H4N2SO2 (Fdd2): calculated and measured properties

Formation energy
- measured: -129.3 kcal/mol, or -0.623 eV/atom (formation enthalpy, 298 K)
- calculated, r2SCAN+rVV10: -0.628 eV/atom

Density
- measured: 1.807 g/cm³
- calculated, r2SCAN+rVV10: 1.94 g/cm³